Calculated properties

| crystal | case | method | mean bond length d_N–Ge from the defect N to its 4 nearest Ge atoms (64-atom host supercell, 1×1×1 k-mesh) [angstrom] |
|---|---|---|---|
| zinc-blende Si₀.₅Ge₀.₅ | nitrogen dopant on a silicon site, an ordered alloy, charge +1, Td symmetry | HSE06 at r2SCAN's lattice | 2.129 |